Calculated properties

PBEsol gives SrCaAuO2Cl (#10) a static permittivity of 9.2.
MS-B86bl predicts that Ti2Ru3Ga (#164) has a theoretical band gap of 0.00 eV.
HSE06 predicts that Ga5Sb2AsSe3 (#25) has an elastic Debye temperature of 238.9 K.
mBEEF gives YbNi4Cd (#216) (remark: 4f moments left out) a density of states within about 0.4 eV of the Fermi level of 0.855 states/eV per atom, a spin polarisation near the Fermi level of -38.76 % and a largest spin moment on one atom of 0.399 μB.